Calculated properties

Q: What does ωB97M-V//ωB97X-D3(BJ) give for gaseous GaCl(NEt2)⁺ (cation of: chloro(diethylamido)gallium) (remark: the ion is at best metastable)?
A: The ground-state spin multiplicity is 1.

Q: What does ωB97M-V/SMD//B3LYP-D4 with 12 explicit outer waters give for [Ni(C₃H₅O₃)(H₂O)₄]⁺ in aqueous solution (octahedral, triplet, ligand bound by 1 alcohol OH and 1 carboxyl O, protonated at coordinated alcohol O; ligand, in any protonation state: L-lactate)?
A: The total intrinsic atomic orbital charge on the outer waters is 0.32 e.

Q: What does DFT-PBEsol give for Ni₂HfGa (space group Fm3̄m) (r2SCAN structure)?
A: The mean Fermi velocity is 3.90 ×10⁵ m/s.

Task: estimate the DFT-HSE06 result for a pair made of an oxygen vacancy defect and a germanium-for-zirconium substitution (v_O–Ge_Zr) in m-zirconium(IV) oxide (in its lowest form at each charge) (remark: not checked against measurements).
Answer: relaxation volume (charge 0) 2.9 Å³, slope of the formation energy with tensile biaxial strain in the (001) plane (charge 0) -35 meV/% and slope of the formation energy with tensile strain under uniaxial stress along [100] (charge 0) 11 meV/%

Q: What does CCSD(T)//ωB97X-D3(BJ) give for the reaction SbCl₂(SH)(g) → SbCl₂(g) + SH(g) (remark: not checked against measurements)?
A: The bond dissociation energy at 0 K is 2.57 eV.

Q: What does DFT-HSE06 give for Nb on Si's site in diamond cubic Si (space group Fd-3m) (charge 0, spin 1/2, about D2d symmetry, nucleus: Si with 4 Si at 2.34 to 2.36 Å, 3.88 Å from the atom with the most spin, mean of 8 alike) (remark: the isotropic part lacks core polarization)?
A: The isotropic ²⁹Si hyperfine coupling a is -25.8 MHz and the axial ²⁹Si hyperfine coupling b (A∥ = a + 2b) is -1.15 MHz.

Task: estimate the ωB97X-D3(BJ) result for the gas-phase reaction WCl5 + cyclo[CH2SiH2CH2SiH2] → W(CH2SiH2CH2SiH2Cl)Cl4 (second reactant: a molecular model of a carbosilane ring of two Si; surface modeled: a low-k organosilicate).
Answer: W-Cl distance (reacting bond in the first reactant) 2.30 Å, W-Cl Mayer bond order (reacting bond in the first reactant) 1.10, Hirshfeld charge on the W in the first reactant 0.51 e, Si-C distance (reacting bond in the second reactant) 1.89 Å, Si-C Mayer bond order (reacting bond in the second reactant) 1.03 and Hirshfeld charge on the Si at the reaction site in the second reactant 0.34 e

Task: estimate the PBE0-D3(BJ)//ωB97X-D3(BJ) result for O-atom loss on electron ionization of gaseous RhO(OH) (products: Rh(OH)⁺ + O + 2 e⁻) (remark: not checked against measurements; a ground state's spin is unsure).
Answer: thermochemical threshold energy at 0 K 12.36 eV

Q: What does DFT-HSE06 give for a Si dangling bond (backed by three O) near the interface of SiO2 on the polar faces of 4H-SiC (4.6 Å into the amorphous SiO2 from interface 1, the Si face, (0001), of 4H-SiC against SiO2, total charge 0, reaction: Si-Cl + H2O → Si-OH + HCl) (remark: one path at one site in one model; the bonds that change differ from those named; an end point may not be fully relaxed; not checked against measurements)?
A: The energy of the initial state relative to the neutral passivated site alone and H2O in the gas is -0.03 eV and the energy of the transition state relative to the neutral passivated site alone and H2O in the gas is 1.29 eV.

Task: estimate the DFT-PBEsol result for ZrO₂:(Lu,Ta) in the polar Pca2₁ phase, on 12.5% and 12.5% of cation sites respectively (stress-free, one quasi-random Zr24Lu4Ta4O64 cell, single domain, axis 1 the long one and 3 along the polarization as counted from fluorite) (remark: not checked against measurements).
Answer: piezoelectric constant d33 -2.5 pm/V, piezoelectric constant d31 -3.4 pm/V, piezoelectric constant d32 -2.5 pm/V, piezoelectric constant d15 -3.5 pm/V, piezoelectric constant d24 9.8 pm/V and piezoelectric constant d33,f of a clamped film (along c) -4.38 pm/V

Task: estimate the PBE0-D3(BJ) result for the gas-phase reaction GaCl2(NHEt) → GaCl2(NH2) + C2H4 (remark: not checked against measurements).
Answer: activation enthalpy at 298 K (one step) 289.6 kJ/mol and activation entropy at 298 K and 1 bar (one step) 0 J/(mol K)

Task: estimate the PBEsol (partly with r2SCAN force constants) + T-matrix and Boltzmann transport result for a platinum-for-silicon substitution (Pt_Si) in 4H-carborundum (4H polytype, hexagonal (h) Si site, charge +2, no free-carrier scattering, 1e20 defects/cm³) (remark: the same calculation in r2SCAN missed its lab check on dopants that give free carriers; from a small supercell, whose images affect the defect strongly).
Answer: mean phonon-defect scattering rate from the mass change alone (2 THz) 5.1 ns⁻¹, mean phonon-defect scattering rate from the mass change alone (3 THz) 76 ns⁻¹, mean phonon-defect scattering rate from the mass change alone (4 THz) 790 ns⁻¹, mean phonon-defect scattering rate from the mass change alone (6 THz) 110 ns⁻¹, mean phonon-defect scattering rate from the mass change alone (8 THz) 60 ns⁻¹ and mean phonon-defect scattering rate from the mass change alone (12 THz) 67 ns⁻¹

Q: What does r2SCAN+rVV10 give for a 3-layer stack of GaSe in AbbA BaaB AbbA stacking (sites lettered from the bottom, anions in capitals)?
A: The spacing between the facing atomic planes of layers 1 and 2 (from the bottom) is 3.318 Å and the spacing between the facing atomic planes of layers 2 and 3 (from the bottom) is 3.318 Å.

Task: estimate the HSE06 on r2SCAN geometries result for an O atom (bonded to 1 In and 2 Ga at 1.86 to 2.16 Å) in glassy InGaZnO₄ (defect-free, quenched sample 3) (remark: such values missed their lab check; a learned potential made the glass).
Answer: quadrupole coupling C_Q of ¹⁷O 5.75 MHz

Task: estimate the r2SCAN+rVV10 result for the reaction Ru(tmm)(CO)3 → Ru(tmm)(CO)2* + CO (Ru(tmm)(CO)3 = tricarbonyl(trimethylenemethane)ruthenium) at a full inhibitor layer of pivalic acid (bound by tBuCOOH + NH2* → C5H9O2* + NH3; 3.4 per nm²), less one molecule per cell, on amorphous Si3N4 with 4.3 NH2 and 4.3 NH per nm² (1.16 nm² cell) (remark: an unconfirmed saddle; one patch of a glass that a learned potential made; the slab has a lower form).
Answer: reacting Ru-N distance at the transition state 2.88 Å and reacting Ru-C distance at the transition state 2.72 Å

Q: What does DFT (LDA) give for wz-GaN:Mg,Si with 25% Mg and 25% Si as percentages of all cation sites (stress-free, one quasi-random Ga24Mg12Si12N48 cell, lowest unconstrained path found for polarization reversal in 48 formula units) (remark: not checked against measurements)?
A: The switching barrier is 108.8 meV per formula unit.

Q: What does r2SCAN+rVV10 give for a free-standing (010) film of 6 cation layers cut from polar orthorhombic (Pca21) Hf0.5Zr0.5O2 (polar axis c, Hf and Zr in alternate planes, with 2 × (O replaced by NH) on each face per 27 Å² cell) (remark: not checked against measurements)?
A: The polar displacement in the film's middle as a share of the bulk's (along the bulk's direction) is 116 %, the polar displacement of the cations relative to the anions in the film's middle (in-plane magnitude) is 0.336 Å and the polar displacement of the cations relative to the anions in the film's middle (out-of-plane magnitude) is 0.000 Å.

Q: What does DFT-HSE06 give for an interstitial O2 molecule in amorphous In-Ga-Zn oxide (In:Ga:Zn = 10:1:1) (at a site beside a void where it rests at charge 0 as a triplet O2 molecule, with O bonded to In at 2.61 Å, and O bonded to Zn at 2.40 Å) (remark: a learned potential made the glass; not checked against measurements, and a related check on crystals missed; one site in one model)?
A: The transition level below conduction band (0/-2) is 0.47 eV, the transition level below conduction band (0/-1) is 0.54 eV and the transition level below conduction band (-1/-2) is 0.40 eV.

Q: What does harmonic transition-state theory on r2SCAN+rVV10//rev-vdW-DF2 give for the reaction CH3C(O)2CHC(CH3)O* → CH3C(O)2CHC(CH2)O* + H* on Mo(110) (remark: the same calculation in rev-vdW-DF2 missed its lab check on barriers)?
A: The log10 of the forward rate constant in s⁻¹ (200 °C) is 9.2, the log10 of the forward rate constant in s⁻¹ (300 °C) is 9.9, the log10 of the forward rate constant in s⁻¹ (400 °C) is 10.3 and the log10 of the backward rate constant in s⁻¹ (300 °C, per site at unit coverages) is 4.2.

Q: What does vdW-DF2 give for Si₂H₆ on a (2×2)-O overlayer at fcc hollows on Ir(111), θ_O = 1/4 ML (coverage 0.98 per nm², reacted: split into SiOH (with O from the surface, on Ir), 4 × H (on Ir) and SiH (on Ir and O), 4 Si-H and 1 Si-Si bonds opened)?
A: The shortest bond from adsorbate H to surface Ir is 1.60 Å.

Task: estimate the DFT-r2SCAN result for a pair made of hydrogen in an interstitial position and hydrogen in an interstitial position (Hᵢ–Hᵢ) in monoclinic gallium sesquioxide (in its lowest form at each charge) (remark: the pair may not be bound; not checked against measurements).
Answer: relaxation volume (charge +2, Fermi level at the valence band top) 5.7 Å³, relaxation volume (charge +2, Fermi level at the conduction band bottom) 20.2 Å³, slope of the formation energy with tensile biaxial strain in the (001) plane (charge +2, Fermi level at the valence band top) -65 meV/% and slope of the formation energy with tensile strain under uniaxial stress along [100] (charge +2, Fermi level at the valence band top) -25 meV/%

Q: What does TASK on r2SCAN geometries give for InGaZnO₄ in the R3m structure with 6.25% F occupancy of the O positions (dopant density 3.1×10²¹ cm⁻³) (crystal with Ga and Zn in separate layers, periodic array of neutral dopants, site beside 1 Ga and 3 Zn, at the undoped r2SCAN lattice, site symmetry 3m, no spin-orbit coupling) (remark: not checked against measurements; another form is close in energy, and other methods may prefer it)?
A: The band velocity relative to the undoped band's (corrected for the array's band folding, at the Fermi surface) is 1.01, the spectral weight kept by the unfolded band (at the Fermi surface) is 97 %, the share of the band on F (at the Fermi surface) is 1.2 % and the share of the band on the replaced atom before doping (at the Fermi surface) is 2.4 %.

Q: What does DD-r2SCAN give for ruthenium in an interstitial position (Ruᵢ) in m-hafnium(IV) oxide (net spin 2 μB at charge +4 and 1 μB at charge +3) (remark: an unsure charge correction)?
A: The transition level above valence band (+4/+3) is 1.38 eV and the transition level below conduction band (+4/+3) is 5.20 eV.

Task: estimate the HSE06+D3(BJ)//r2SCAN+rVV10 result for a 4-atom Ag cluster on bare MgO(100) (unreacted with the surface) (remark: the same calculation in r2SCAN+rVV10 missed its lab check).
Answer: energy of the heaped or upright form less the flat-lying form 0.16 eV

Task: estimate the DFT-HSE06 result for interstitial H in the HfO₂/Si(001) interface region (0.6 Å into the Si from interface 1, the upper (001) face of Si against HfO2, bonded to 1 O at charge +1, bonded to 1 Hf + 1 Si at charge -1) (remark: one site in one model).
Answer: net spin moment (charge state 0) 1 μB, length of the H atom's shortest bond, to Si (charge state 0) 1.524 Å, intrinsic atomic orbital (IAO) charge of the H atom (charge state 0) -0.17 e and largest Hirshfeld spin of one atom, on Si (charge state 0) 0.36 μB

Q: What does TASK give for extra H atom at an interstitial site near the amorphous Hf₀.₅Zr₀.₅O₂/amorphous SiO₂ interface (1.3 Å into the amorphous SiO2 from interface 1, bonded to 1 O at charge +1, bonded to 1 Si at charge -1) (remark: one site in one model; its depth differs with its charge; the same calculation in HSE06 missed its lab check)?
A: The transition level above valence band of amorphous Hf0.5Zr0.5O2 (+1/-1) is 3.24 eV.

Task: estimate the PBEsol on rescaled r2SCAN geometries result for a free-standing 0.62 nm thick (010) film of TiSi2 (space group Fddd) (with a the shortest axis and c the longest, 9 atomic layers, both faces Si-terminated and cut 0.72 Å above the next Ti layer, 300 K, current along [10-1]) (remark: not checked against measurements).
Answer: ballistic conductance per width (Fermi level shifted by -0.2 eV) 2.98 G₀/nm, ballistic conductance per width (Fermi level shifted by -0.1 eV) 3.37 G₀/nm, ballistic conductance per width (Fermi level shifted by +0.1 eV) 4.03 G₀/nm and ballistic conductance per width (Fermi level shifted by +0.2 eV) 3.85 G₀/nm

Q: What does HSE06 ΔSCF on r2SCAN+rVV10 geometries give for an F atom (bonded to Si of the surface) of reacted F2 (split into F (on Si) and CH3F (with CH3 from the slab, with no bond to the surface)) on amorphous SiO₂ surface with Si-CH₃ species at an areal density of 4.1 nm⁻² (coverage 0.69 per nm²) (remark: its lab check passed, but had no case like this; one small patch, and a learned potential made the glass; other products may be lower)?
A: The core-level F 1s binding energy (from the vacuum level of the adsorbate-free surface, calibrated to one measured line) is 691.59 eV.

Task: estimate the binary-encounter-Bethe (BEB) theory on Hartree-Fock orbitals with an ωB97M-V threshold result for gaseous SiMe3 (name: trimethylsilyl radical) (remark: not checked against measurements).
Answer: peak total electron-impact ionization cross section 12.5 Å² and electron energy at the peak of the ionization cross section 68 eV

Q: What does DFT-r2SCAN give for a Si dangling bond (backed by one Ge, one O and one Si) near the interface of HfO2/SiO2 on Si0.75Ge0.25(001) strained to Si (0.6 Å into the Si0.75Ge0.25 from interface 1, the upper (001) face of Si0.75Ge0.25 against SiO2, total charge 0, reaction: Si• + H2 → Si-H + H) (remark: one path at one site in one model; the released atom ends up bonded, not free; the same calculation in HSE06 missed its lab check)?
A: The energy of the initial state relative to the neutral dangling bond alone and H2 in the gas is 0.09 eV, the energy of the transition state relative to the neutral dangling bond alone and H2 in the gas is 0.89 eV and the reaction energy from separated reactants to separated products is 1.13 eV.

Task: estimate the PBEsol on rescaled r2SCAN geometries result for H migration by the interstitial mechanism in RuO2 (space group P42/mnm) (remark: not checked against measurements; run without spin, though r2SCAN would give the crystal moments).
Answer: migration barrier for diffusion along [001] (without zero-point energy) 0.76 eV and migration barrier for diffusion along [001] (with zero-point energy from r2SCAN) 0.61 eV

Task: estimate the r2SCAN+rVV10//rev-vdW-DF2 result for the reaction TaCl5* + AlCl3* → AlCl4* + TaCl4* on Al-terminated Al3Ta(110) (remark: the same calculation in rev-vdW-DF2 missed its lab check; close to its periodic image, so may depend on the cell's size; the barrier may be too low, as DFT didn't follow the whole path).
Answer: activation barrier from the separately adsorbed reactants 0.82 eV